Within SCAN, Sr3Li in Pm-3m is found to have a computed VBM–CBM gap of 0.00 eV. ordered Cd0.5Zn0.5PbSb0.5P1.5 in P1, No. 1 (under an applied pressure of 8 GPa) was studied in GGA-PBEsol, where its mean atomic volume equals 23.8 Å3/atom. Within r²SCAN, intermetallic AgCu2Pt in P-6m2, No. 187 is found to have a Debye temperature (elastic) of 291.6 K. Pd2In3 in P-3m1 was studied in PET-OMat-S (machine-learned potential), where its mean atomic volume equals 20.8 Å3/atom.